SnTe in P63/mmc / r²SCAN+rVV10 / states at Fermi level with spin-orbit coupling: 0.15 per eV per atom
CsPbCo₂Br₈ in R3̄ / r²SCAN+U+rVV10 / states at Fermi level with spin-orbit coupling: 0.60 per eV per atom
CeNp2Zr3N6 in C2/m / r2SCAN / states at Fermi level with spin-orbit coupling: 0.54 per eV per atom
MgHf₃Zr₄N₈ in R3̄m / r2SCAN / states at Fermi level with spin-orbit coupling: 0.27 per eV per atom / cohesive energy with spin-orbit coupling: 6.88 eV/atom